Calculated properties

Formula, Case, Theory, Remark, Result
α-cristobalite SiO2(101) with a single-silanol surface concentration of 4.9 × 10¹⁴ cm⁻², "reaction O-AlMeCl* + N2H4 → O-AlCl(NHNH2)* + CH4 (co-reactant's ligand exchange; following O-H* + AlMe2Cl → O-AlMeCl* + CH4; the grafted Al is bonded to one O and one OH of the surface), 1.63 nm² cell", rev-vdW-DF2//r2SCAN+rVV10, r2SCAN+rVV10 missed its lab check on barriers; a lower path may exist, activation energy Ea measured from the adsorbed state 1.26 eV; TS energy relative to isolated reactants 0.05 eV; backward activation energy from the adsorbed product complex 0.96 eV
aqueous wet-etch step in which water breaks the Si-F bond of the post-halogen-etch silicon model cluster Si(SiH3)3-F, "no further explicit waters, etchant at 1 mol/L, direct path with no adduct", ωB97M-V/SMD//B3LYP-D4, this method missed its lab check; the change with temperature is unreliable, Gibbs free energy barrier at 80 °C (largest rise from the reactants or any preceding minimum) 132.3 kJ/mol; base-10 logarithm of the per-bond Eyring rate (s⁻¹) in neat water at 80 °C -6.7; Gibbs free energy barrier at 160 °C (largest rise from the reactants or any preceding minimum) 140.1 kJ/mol; base-10 logarithm of the per-bond Eyring rate (s⁻¹) in neat water at 160 °C -3.9